{"compound": "GaInN3Sc", "space_group": "P3m1, No. 156", "method": "MACE-MPA-0 (machine-learned potential)", "shear modulus (Hill average) [GPa]": 87.26, "Young's modulus (Hill average) [GPa]": 226.6, "elastic constant C11 [GPa]": 339.7, "elastic constant C12 [GPa]": 135.2, "elastic constant C13 [GPa]": 94.52, "elastic constant C33 [GPa]": 356.8}
{"compound": "monoclinic AlNbO4", "system": "+3% uniaxial strain along [010]", "method": "r2SCAN", "energy relative to the unstrained cell [meV/atom]": 8.893, "uniaxial stress, positive in tension [GPa]": 7.977}
{"compound": "CGe3Sn2", "space_group": "Imm2, No. 44", "method": "PBEsol", "bulk modulus [GPa]": 70}
{"compound": "O3SrZr", "space_group": "R3c, No. 161", "method": "r²SCANh", "calculated smallest direct gap [eV]": 5.220}
{"compound": "cubic double perovskite AlO6Sr2Ta", "method": "AM05", "volume [Å³/atom]": 11.8}
{"compound": "As2Te3", "space_group": "C2/m, No. 12", "method": "rVV10", "volume [Å³/atom]": 29.7}
{"compound": "In2S3Se3Y2", "space_group": "P1, No. 1", "method": "PBEsol", "shear modulus (Hill average) [GPa]": 17.81, "Young's modulus (Hill average) [GPa]": 48.83, "highest zone-centre vibration of the computed cell [cm⁻¹]": 303.8, "energy of mixing from YInSe3 and YInS3 in the R3c structure [meV/atom]": 3.820, "Poisson's ratio (Hill average)": 0.371, "longitudinal speed of sound in a polycrystal [km/s]": 4.215}
{"compound": "Ca6SSe5", "space_group": "C2/m", "method": "r²SCAN+D4", "calculated band gap [eV]": 2.54}